[r²SCAN+U] InCrCl3 (space group C2/c): volume = 25.0 Å³/atom
[HSE06 hybrid DFT] PbBr3 (space group Fm-3m): net moment = 0.00 μB/atom
[HSE06 hybrid DFT] NaAlSe2 (space group I-42d): net moment = 0.00 μB/atom
[HSE06 hybrid DFT] CeTi2O6 (space group C2/c): computed band gap = 3.20 eV; vs experiment: CeTi2O6 (C2/m): band gap = 2.7 eV
[r²SCAN+rVV10] LiVI3 (space group R3c): density = 4.97 g/cm³, energy above competing phases = 60 meV/atom, cohesive energy = 3.18 eV/atom
[r²SCAN+U] NaCuNiF6 (space group Pc): energy above competing phases = 12 meV/atom
[HSEsol] K2PbCl6 (space group Fm-3m): computed band gap = 2.46 eV
[r2SCAN meta-GGA] Mn2Ni3P3 (space group I4/mmm): net moment = 0.00 μB/atom